Formula; Space group; Case; Functional; Remark; Result
WFe2Al; Fm-3m; -; PBE; not the ground state; "density of states within about 0.2 eV of the Fermi level 0.794 states/eV per atom; mean Fermi velocity 1.831 10⁵ m/s; spin polarisation near the Fermi level 89.75 %; largest spin moment on one atom 0.532 μB"
(001) FeB-type TiSi surface; Pnma; 7.4 Å film; rev-vdW-DF2; -; density of states within about 0.2 eV of the Fermi level 1.084 states/eV per atom